DFT results

When $\mathrm{Cu_{i}}$ in alpha-quartz silica (charge +2, spin 1/2, about C1 symmetry, nucleus: Cu with 4 O at 1.89 to 2.26 Å, part of the defect and with the most spin) is calculated with HSE06 hybrid DFT (remark: transition-metal guests' couplings missed their lab check; much of the isotropic part may be the PAW potential's error; the orbital term is left out, and may be large), the isotropic ⁶³Cu hyperfine coupling a is 128 MHz.

We ran r2SCAN on HSE06 geometries on the $\mathrm{Cu_{Zn}}$–$\mathrm{H_{i}}$ pair in B4 zinc oxide (charge +1, spin 1/2, about Cs symmetry, nucleus: Cu with 3 O at 1.84 to 1.90 Å and 1 H at 1.99 Å, part of the defect and with the most spin) (remark: transition-metal guests' couplings missed their lab check; much of the isotropic part may be the PAW potential's error; the orbital term is left out, and may be large) and found that its isotropic ⁶³Cu hyperfine coupling a is -190 MHz.

When $\mathrm{Cu_{i}}$ in monoclinic hafnium oxide (charge +2, spin 1/2, about Ci symmetry, nucleus: Cu with 4 O at 1.90 to 1.91 Å and 2 Hf at 2.55 Å, part of the defect and with the most spin) is calculated with PBEsol on HSE06 geometries (remark: transition-metal guests' couplings missed their lab check; much of the isotropic part may be the PAW potential's error; the orbital term is left out, and may be large), the isotropic ⁶³Cu hyperfine coupling a is -239 MHz.

We ran PBEsol on HSE06 geometries on $\mathrm{Cu_{Ti}}$ in anatase (titanium dioxide) (charge +2, spin 5/2, about Cs symmetry, nucleus: Cu with 6 O at 1.93 to 2.01 Å, part of the defect and with the most spin) (remark: transition-metal guests' couplings missed their lab check; a lower, rearranged state exists; much of the isotropic part may be the PAW potential's error; the orbital term is left out, and may be large) and found that its isotropic ⁶³Cu hyperfine coupling a is -96.2 MHz.

We ran r2SCAN on HSE06 geometries on $\mathrm{Cu_{C}}$ in carbon in Fd$\bar{3}$m (charge 0, spin 3/2, about Td symmetry, nucleus: Cu with 4 C at 1.79 Å, part of the defect and with the most spin) (remark: transition-metal guests' couplings missed their lab check; much of the isotropic part may be the PAW potential's error; the orbital term is left out, and may be large) and found that its isotropic ⁶³Cu hyperfine coupling a is -157 MHz.

We ran PBEsol on HSE06 geometries on $\mathrm{Cu_{Si}}$ in 4H-silicon carbide in P6$_3$mc (4H polytype, charge +1, spin 1, on the hexagonal site of Si, about C1 symmetry, nucleus: Cu with 4 C at 2.00 to 2.02 Å, part of the defect, 2.01 Å from the atom with the most spin) (remark: transition-metal guests' couplings missed their lab check; much of the isotropic part may be the PAW potential's error; the orbital term is left out, and may be large) and found that its isotropic ⁶³Cu hyperfine coupling a is -65.3 MHz.

We ran DD-PBE0 on HSE06 geometries on the $\mathrm{Zn_{Si}}$–$\mathrm{Cu_{i}}$ pair in c-silicon (charge 0, spin 1/2, about Cs symmetry, nucleus: Cu with 1 Zn at 2.32 Å and 7 Si at 2.52 to 2.89 Å, part of the defect, 2.53 Å from the atom with the most spin) (remark: transition-metal guests' couplings missed their lab check; much of the isotropic part may be the PAW potential's error; the orbital term is left out, and may be large) and found that its isotropic ⁶³Cu hyperfine coupling a is -63.7 MHz.

When Cu on Ti's site in tetragonal SrTiO3 in I4/mcm (charge -2, spin 1/2, about C1 symmetry, nucleus: Cu with 6 O at 1.98 to 2.11 Å, part of the defect and with the most spin) is calculated with DD-PBE0 on HSE06 geometries (remark: transition-metal guests' couplings missed their lab check; much of the isotropic part may be the PAW potential's error; some of the distortion may be the host's own; the orbital term is left out, and may be large), the isotropic ⁶³Cu hyperfine coupling a is -217 MHz.

When $\mathrm{Cu_{Ga}}$ in β-gallium oxide in C2/m (charge 0, spin 1, on the Ga site with 6 O at a mean 2.00 Å, about Cs symmetry, nucleus: Cu with 6 O at 1.94 to 2.05 Å, part of the defect and with the most spin) is calculated with PBEsol on HSE06 geometries (remark: transition-metal guests' couplings missed their lab check; much of the isotropic part may be the PAW potential's error; the orbital term is left out, and may be large), the isotropic ⁶³Cu hyperfine coupling a is -182 MHz.